DFT (PBE) predicts that a neutral Zr vacancy defect (v<sub>Zr</sub>) (site 1 of 2) in Zr<sub>2</sub>GeSiO<sub>8</sub> [I-4] (relative to the pure elements, supercell of 24 atoms) has a formation energy E<sub>f</sub> of 16.48 eV.